Computed values

the first transition state in the aqueous cleavage of the Si-F bond of Si(OH)3-F by water (4 further explicit waters, in pure water, associative path; at this point: Si-O forms) was studied in B3LYP-D4/C-PCM, where its Si-F distance (bond to the leaving group) equals 1.647 Å, its magnitude of the imaginary frequency equals 134 cm-1, its Si-O distance (forming bond) equals 2.302 Å and its angle between the forming bond and the bond to the leaving group equals 176 degrees.
Within ωB97X-D3(BJ), gaseous SiF3(hmds)⁺ (doublet, cation of: (bis(trimethylsilyl)amino)trifluorosilane) is found to have a Si-F distance (center to ligand) of 1.562 Å, a Si-N distance (center to ligand) of 1.765 Å, a smallest F-Si-F angle (at the central atom) of 109 degrees, a largest F-Si-F angle (at the central atom) of 113 degrees, a smallest F-Si-N angle (at the central atom) of 107 degrees and a largest F-Si-N angle (at the central atom) of 111 degrees.